{"formula": "AgAl3As2Te2", "sg": "No. 115", "case": "vacancy on the Te sublattice (VTe)", "xc": "r²SCAN+rVV10 with HSE06 band edges", "remark": "further charges may be stable", "number of unpaired electrons (q = 0)": 0.00, "number of unpaired electrons (q = -1)": 1, "number of unpaired electrons (q = -2)": 0.00}
{"formula": "Ba4SeS3", "sg": "No. 65", "case": "vanadium dopant on a Ba site, on the 4j site with fractional coordinates 0, 0.25, 0.5", "xc": "r²SCAN+rVV10 with HSE06 band edges", "number of unpaired electrons (q = +3)": 0.00, "number of unpaired electrons (q = +2)": 1, "number of unpaired electrons (q = +1)": 2, "number of unpaired electrons (q = 0)": 3}
{"formula": "hexagonal yttria", "sg": "No. 164", "case": "vacancy on the Y sublattice (VY)", "xc": "r²SCAN with HSE06 band edges", "remark": "further charges may be stable", "number of unpaired electrons (q = +2)": 1, "number of unpaired electrons (q = +1)": 0.00, "number of unpaired electrons (q = -1)": 0.00, "number of unpaired electrons (q = -3)": 0.00}
{"formula": "ZnZrNb2O8", "sg": "P2", "case": "Al on Zn's site", "xc": "r²SCAN with HSE06 band edges", "remark": "further charges may be stable", "number of unpaired electrons (q = +1)": 0.00, "number of unpaired electrons (q = 0)": 1}